DFT results

The (110) surface of Ti-Ta-W compound Ti4Ta4W3 (C2/m) (4.5 Å thick) was studied in DFT (PBEsol), where its specific surface energy equals 2.7 J/m2.